Simulation summary

According to LDA, the (100) Hg2ZnSTe2 surface [I-4m2] (10.9 Å film) has an ionisation energy of 5.21 eV. According to GGA-PBEsol, Mn3Fe4Co [Pmm2] (remark: doubtful) has an E_f of -0.05 eV/atom. At the SOGGA level, the (0001) TaNb2Co9 surface [R-3m] (6.2 Å film) (remark: doubtful: it includes the strain energy of another functional's geometry) shows a γ_surf of 3.08 J m⁻². According to GGA-PBEsol, a substitutional cadmium impurity at the calcium site (CdCa) in CaFeCoC2 [I-4m2] (1 in 5) has a substitutional energy of 2.98 eV. According to GGA-PBEsol, the (10-10) ZrTa2 surface [P63/mmc] (14.4 Å film) has an electron work function of 3.92 eV. According to r²SCAN, La3AlO [Pm-3m] has a density of states within about 0.4 eV of the Fermi energy of 0.653 states/eV per atom, a Hill-averaged shear modulus GH of 41.89 GPa, a Hill-averaged Young's modulus of 105.0 GPa, a second-order elastic constant C11 of 133.8 GPa, a second-order elastic constant C12 of 39.42 GPa and a second-order elastic constant C44 of 38.70 GPa. According to r²SCAN, a substitutional phosphorus impurity at the oxygen site (PO) (next to 2 Ge) in melilite-type Ba2CuGe2O7 (1 in 28) has a total spin magnetic moment of the cell of 5 μB and a highest spin moment of any atom of 0.683 μB. At the DD-r²SCANH level, CsP2H3O6 [P-1] shows a computed max. energy gap near EF of 9.546 eV and a computed occupied-unoccupied gap of 9.546 eV. According to optB86b-vdW, neutral antisite titanium on the aluminum sublattice (TiAl) (next to 8 Al, 2 Ti and 2 W) in TiNb2WAl12 [Cmm2] (48-atom cell, from the pure elements) (remark: doubtful: it includes the strain energy of another functional's geometry) has an energy of formation of 0.73 eV. According to MS1, the (110) Ti2Pd2InBi surface [I-42d] (4.4 Å film) (remark: doubtful: it includes the strain energy of another functional's geometry) has a γ_surf of 1.39 J m⁻². At the HSE06 level, PdNiZnIn [F-43m] (remark: doubtful: it includes the strain energy of another functional's geometry) shows an E_f of -0.42 eV/atom. At the r²SCAN level, an ultrathin sheet of Li2ReBr6 [P-31m] (2 layers) (remark: not the ground state) shows an ionisation energy of 6.69 eV.